formula	case	theory	remark	energy relative to the separated atoms at R = 0.3 Å [eV]	energy relative to the separated atoms at R = 0.35 Å [eV]	energy relative to the separated atoms at R = 0.4 Å [eV]	energy relative to the separated atoms at R = 0.45 Å [eV]	energy relative to the separated atoms at R = 0.5 Å [eV]	energy relative to the separated atoms at R = 0.6 Å [eV]
C–Ne pair (neutral atoms, isolated)	lowest electronic state found, relative to the separated-atom limit	scalar-relativistic LDA	not checked against measurements	664.8	473.1	338.4	243.1	175.8	94.42